Computed values

LiLuF4 (I41/a), (101) surface, 9.2 Å film / HSE06 / calculated energy band gap: 8.33 eV; vs lab value: bulk LiLuF4 (scheelite, I41/a): band gap = 10.4 eV (single crystal)
AuBiO2 (P21/m), (110) surface, 9.2 Å film / PBEsol / calculated energy band gap: 1.18 eV
β-PbO2 (P42/mnm), (100) surface, 5.0 Å film / N12 / calculated energy band gap: 0.94 eV; vs lab value: bulk PbO2 (β, P42/mnm): optical gap = 1.7 eV
Ti2IrRh (Cmcm, No. 63), (0 0 1) surface, 4.3 Å thick layer / HSE06 / calculated energy band gap: 0.00 eV
NaCl-type tin arsenide, (1 1 0) surface, 4.0 Å thick layer / r2SCAN / calculated energy band gap: 0.00 eV
Ba8Cu3Au3Zn2 (Fmm2, No. 42) / PBEsol / calculated energy band gap: 0.00 eV
CuIrPt2Ni4Al8 (C2/m, No. 12) / mBEEF / calculated energy band gap: 0.00 eV
ScHfP2 (I41/amd, No. 141), (1 1 0) surface, 3.7 Å thick layer / HISS / calculated energy band gap: 0.00 eV